At the rev-vdW-DF2 level, subsurface H interstitial in Cu(100) (9 H adatoms per cell (15.4 nm⁻²), the most weakly bound one moved to its preferred site between 2.15 and 4.3 Å deep while the rest remain adsorbed) (remark: metastable, as a structure with another adatom moved lies lower) shows a H vib. freq. (fixed host, min. of 3 modes) of 607 cm^-1, an intermediate frequency among the three frozen-host vibrational modes of the hydrogen atom of 714 cm^-1 and a highest of the three vibrational frequencies of H (host atoms fixed) of 733 cm^-1.
At the rev-vdW-DF2 level, the saddle-point configuration for an inward H hop at the Pd(111) surface (weakest-bound atom of a 15.1 atoms/nm² H adlayer (9 per supercell), between its preferred adsorption site and its preferred subsurface site in the top 2.15 Å, others still adsorbed) shows a frozen-host vibration frequency of the hydrogen atom for the softer of its two modes transverse to the path of 1497 cm^-1 and a frozen-host vibration frequency of the hydrogen atom for the harder of its two modes transverse to the path of 1503 cm^-1.
At the rev-vdW-DF2 level, the saddle-point configuration for an inward H hop at the (Si,Ti)-terminated TiSi(210) surface (axes b < c < a, the most weakly bound atom of an adsorbed layer of 10.3 H atoms/nm² (10 per cell), with the others left on the surface, between its most stable site on the surface and that up to 2.15 Å deep) (remark: the saddle leads to a state with another adatom moved) shows a frozen-host vibration frequency of the hydrogen atom for the softer of its two modes transverse to the path of 1375 cm^-1 and a frozen-host vibration frequency of the hydrogen atom for the harder of its two modes transverse to the path of 1763 cm^-1.
According to DFT-r2SCAN, a single H atom inserted into amorphous Ru37Ta37N26 (in one cell, at the most stable site, with nearby atoms Ta 1.88, Ta 2.00, N 2.40 Å away) (remark: a learned potential made the glass) has an ω_min of the three H vibrational modes in the frozen-host approximation of 745 cm^-1, a partial-Hessian vibrational frequency (only the H atom displaced, middle of three modes) of 1090 cm^-1 and a highest of the three H vibrational frequencies with host atoms fixed of 1510 cm^-1.
According to rev-vdW-DF2, the saddle-point configuration for an inward H hop at the Pt(111) surface (weakest-bound atom of a 10.6 atoms/nm² H adlayer (5 per supercell), between its preferred adsorption site and its preferred subsurface site in the top 2.15 Å, others still adsorbed) has a frozen-host vibration frequency of the hydrogen atom for the softer of its two modes transverse to the path of 570 cm^-1 and a frozen-host vibration frequency of the hydrogen atom for the harder of its two modes transverse to the path of 1489 cm^-1.
At the rev-vdW-DF2 level, the saddle-point configuration for an inward H hop at the (Al,Ru)-terminated RuAl(110) surface (1.3 × 10¹⁴ H atoms/cm², between the preferred adsorption site and the preferred site up to 2.15 Å below the surface) shows a frozen-host vibration frequency of the hydrogen atom for the softer of its two modes transverse to the path of 704 cm^-1 and a frozen-host vibration frequency of the hydrogen atom for the harder of its two modes transverse to the path of 1433 cm^-1.
According to rev-vdW-DF2, the saddle-point configuration for an inward H hop at the (Si,Ti)-terminated Ti5Si3(0001) surface (H coverage 2.1 atoms/nm², between the most stable subsurface sites at depths of up to 2.15 Å and 2.15–4.3 Å) has a frozen-host vibration frequency of the hydrogen atom for the softer of its two modes transverse to the path of 1467 cm^-1 and a frozen-host vibration frequency of the hydrogen atom for the harder of its two modes transverse to the path of 1472 cm^-1.
At the rev-vdW-DF2 level, subsurface interstitial H under the Mo(100) surface (the most weakly bound atom of an adsorbed layer of 15.1 H atoms/nm² (12 per cell), with the others left on the surface, most stable site 2.15 to 4.3 Å deep) shows a H vib. freq. (fixed host, min. of 3 modes) of 1035 cm^-1, an intermediate frequency among the three frozen-host vibrational modes of the hydrogen atom of 1421 cm^-1 and a highest of the three vibrational frequencies of H (host atoms fixed) of 1571 cm^-1.
According to rev-vdW-DF2, atomic hydrogen adsorbed on the Ni–Si-terminated (010) surface of NiSi (axes b < a < c, the most weakly bound atom of an adsorbed layer of 10.4 H atoms/nm² (6 per cell), with the others left on the surface, most stable site) has a H vib. freq. (fixed host, min. of 3 modes) of 438 cm^-1, an intermediate frequency among the three frozen-host vibrational modes of the hydrogen atom of 975 cm^-1 and a highest of the three vibrational frequencies of H (host atoms fixed) of 1299 cm^-1.
At the rev-vdW-DF2 level, the atomic H adsorbate on the Rh(100) slab (hydrogen overlayer of 10.4 atoms/nm² (6 per cell), most loosely bound atom at its most stable binding site, others left adsorbed) shows a H vib. freq. (fixed host, min. of 3 modes) of 342 cm^-1, an intermediate frequency among the three frozen-host vibrational modes of the hydrogen atom of 985 cm^-1 and a highest of the three vibrational frequencies of H (host atoms fixed) of 1312 cm^-1.